Calculated properties

Q: What does ωB97X-D3(BJ) give for the gas-phase ligand-exchange reaction Al(CH<sub>3</sub>)<sub>3</sub> + Si<sub>2</sub>H<sub>6</sub> → AlH(CH<sub>3</sub>)<sub>2</sub> + CH<sub>3</sub>SiH<sub>2</sub>SiH<sub>3</sub>?
A: The distance between the Al and C atoms of the reacting bond in the first reactant is 1.96 Å, the Al–C Mayer bond order in the first reactant (reacting bond) is 1.05, the Hirshfeld stockholder charge of the first reactant's aluminum atom is 0.59 e, the length of the reacting Si–H bond in the second reactant is 1.49 Å, the MBO of the reacting Si–H bond in reactant 2 is 0.95 and the reaction-site Si charge in the second reactant from Hirshfeld population analysis is 0.2 e.

Task: estimate the PBE0-D3(BJ) result for gaseous [AlMe2I]2.
Answer: distance from the central Al to the ligand C atom 1.946 Å, shortest Al-I distance, centre to ligand 2.703 Å, upper end of the range of central Al to ligand I distances 2.706 Å, IAO net atomic charge on the central aluminum atom 0.84 e, QTAIM charge on the central Al 2.25 e and M–M distance, where M is the central atom 3.623 Å

Task: estimate the ωB97X-D3(BJ) result for the gas-phase reaction Al(CH3)3 + Si(OCH3)(OSiH3)3 → Al(OSi(OSiH3)3)(CH3)2 + C2H6 (second reactant: a molecular model of a methoxy group; surface modeled: silica).
Answer: distance between the Al and C atoms of the reacting bond in the first reactant 1.96 Å, Al–C Mayer bond order in the first reactant (reacting bond) 1.05, Hirshfeld stockholder charge of the first reactant's aluminum atom 0.59 e, length of the reacting C–O bond in the second reactant 1.42 Å, MBO of the reacting C–O bond in reactant 2 0.87 and charge on the carbon centre in the second reactant by Hirshfeld partitioning -0.02 e

Task: estimate the PBE0-D3(BJ) result for gaseous AlMe(NMe2)2.
Answer: distance from the central Al to the ligand C atom 1.952 Å, distance from the central Al to the ligand N atom 1.782 Å, IAO net atomic charge on the central aluminum atom 1.16 e and QTAIM charge on the central Al 2.38 e

Q: What does ωB97X-D3(BJ) give for gaseous AlMe(OH)⁺ (singlet, cation of: hydroxo(methyl)aluminium)?
A: The R_Al–C is 1.903 Å, the R_Al–O is 1.602 Å and the carbon–aluminum–oxygen angle is 180 degrees.

Q: What does ωB97X-D3(BJ) give for the precursor complex in the gas-phase ligand metathesis of Al(CH<sub>3</sub>)<sub>3</sub> with AlI<sub>3</sub> giving Al(CH<sub>3</sub>)<sub>2</sub>I and Al(CH<sub>3</sub>)I<sub>2</sub> (multiplicity = 1)?
A: The Al–C distance (bond formed in the reaction) is 2.25 Å and the Al-C Mayer bond order (bond formed by the reaction) is 0.56.

Task: estimate the ωB97X-D3(BJ) result for gaseous Al(CH2tBu)Cl2⁻ (doublet, anion of: dichloro(neopentyl)aluminium).
Answer: center–ligand internuclear distance R(Al–C) 2.003 Å, center–ligand internuclear distance R(Al–Cl) 2.220 Å, C-Al-Cl bond angle (min.) 105 degrees, maximum C-Al-Cl angle 108 degrees and θ(Cl–Al–Cl) 106 degrees

Task: estimate the ωB97X-D3(BJ) result for an intermediate in the gas-phase ligand metathesis Al(CH<sub>3</sub>)<sub>2</sub>Cl + BH<sub>3</sub> → AlH(CH<sub>3</sub>)Cl + BH<sub>2</sub>CH<sub>3</sub> (singlet, both breaking and forming bonds present).
Answer: length of the Al–C bond that is cleaved in the reaction 2.15 Å, Al-C Mayer bond order (bond broken by the reaction) 0.45, length of the B–H bond that is cleaved in the reaction 1.29 Å, B-H Mayer bond order (bond broken by the reaction) 0.52, Al–H distance (bond formed in the reaction) 1.73 Å and Al-H Mayer bond order (bond formed by the reaction) 0.44

Task: estimate the PBE0-D3(BJ) result for gaseous Al(CH2CHCH2)Cl2.
Answer: central Al to ligand C bond distance 1.942 Å, central Al to ligand Cl bond distance 2.092 Å, Knizia IAO charge on the central Al atom 1.06 e and Bader charge of the central Al atom 2.37 e

Task: estimate the PBE0-D3(BJ) result for gaseous AlMe2Cl(NH3).
Answer: distance from the central Al to the ligand C atom 1.960 Å, distance from the central Al to the ligand Cl atom 2.167 Å, distance from the central Al to the ligand N atom 2.049 Å, IAO net atomic charge on the central aluminum atom 1.07 e and QTAIM charge on the central Al 2.37 e

Task: estimate the ωB97X-D3(BJ) result for gaseous AlMeF2⁻ (doublet, anion of: difluoro(methyl)aluminium).
Answer: R_Al–C 2.001 Å, center–ligand internuclear distance R(Al–F) 1.717 Å, carbon–aluminum–fluorine angle 109 degrees and θ(F–Al–F) 108 degrees

Q: What does ωB97X-D3(BJ) give for the reactant complex of the gas-phase ligand exchange CoCp(CO)2 + AlH3 → CoH(CO)2 + AlH2Cp (singlet)?
A: The Al–C distance (bond formed in the reaction) is 3.00 Å and the Al-C Mayer bond order (bond formed by the reaction) is 0.09.